Computed values

With optB88-vdW, we obtain for the (1 1 0) surface plane of LaSc₅Rh₄ (P4/mmm, No. 123) (slab thickness = 9.1 Å) (remark: doubtful: it includes the strain energy of another functional's geometry) a surface energy of 1.46 J/m².
With LDA, we obtain for a Nb dopant on a Hf site in HfPdSi (Pnma, No. 62) (substituted fraction x = 1/8) a calculated gap between filled and empty levels of 0.000 eV.
With MACE-MPA-0 (machine-learned potential), we obtain for a Mn dopant on a Cr site in MoCr₄Pt (F4̄3m, No. 216) (substituted fraction x = 1/16) a substitution energy of 0.05 eV.
With PBEsol, we obtain for Ag₂InSnTe₄ (I4̄2m, No. 121) a density of states within about 0.4 eV of the Fermi level of 0.275 states/eV per atom.
With MACE-MPA-0 (machine-learned potential), we obtain for a Cu dopant on a Mg site in magnesium indium oxide (Imma, No. 74) (substituted fraction x = 1/4) a substitution energy of 4.98 eV.
Calculations on Sr₂GaSiN (P2₁/m, No. 11) with AM05 (remark: doubtful: the gap is so narrow that the bands may be crossed or inverted) yield a calculated band gap of 0.04 eV.
Calculations on the (001) surface of AuSn3Sb (P21/c) (11.9 Å film) with PBEsol+D3(BJ) (remark: doubtful) yield a density of states within about 0.2 eV of the Fermi level of 0.486 states/eV per atom.
Calculations on a sheet of AsSeCl (P21/m) (1 layer) with HSE06+D3 yield a calculated smallest direct gap of 1.945 eV.